According to HSE06, Ga3PdBa (space group I4mm) has a mean density of states in a window of roughly ±0.2 eV centred on EF of 0.384 states/eV per atom.

According to MACE-MPA-0+D3(BJ) (machine-learned potential), CdMg2Se3 (space group Cc) has an atomic volume of 26.9 Å3/atom.